Computed values

Compound & Symmetry & System & Theory & Result \\
\hline
Mg$_{2}$CdZnS$_{3}$Te & Pm & - & HSEsol & computed band gap E$_{g}$ 2.37 eV \\
ZrAuAl$_{2}$ & P4/mmm & neutral Al-on-Au antisite ($\mathrm{Al_{Au}}$), supercell of 32 atoms & r2SCAN meta-GGA & DOS within ~0.4 eV of E$_{F}$ 0.348 states/eV per atom \\